First-principles data

Calculations on an ultrathin sheet of AlSe (uniaxial strain εxx = +1.5%, x ∥ shortest lattice vector) with DFT (PBEsol) yield an electron band mass of 0.32 m_0.
With rSCAN, we obtain for hexagonal CoAg (space group P-6m2, No. 187) a magnetization M of 0.89 μ_B/atom.